DFT results

amorphous Ga2O3, reaction Ga-O + HCl → Ga-Cl + H-O of one molecule with one Ga-O bond, at one 2.01 Å bond picked as typical, with the attacked Ga bonded to 6 O, and the leaving O to 3 Ga at angles of 107° and 131° to the bond, in the product by r²SCAN+rVV10 (remark: a learned potential made the glass; other bonds change too; the molecule falls apart with no barrier) => internuclear distance r between the attacked gallium and the leaving oxygen 3.51 Å, interatomic distance from the attacked Ga center to the Cl of the reacting molecule 2.29 Å, distance between the Cl of the molecule and the transferred H 2.45 Å, d(O_leaving–H_transferred) 0.97 Å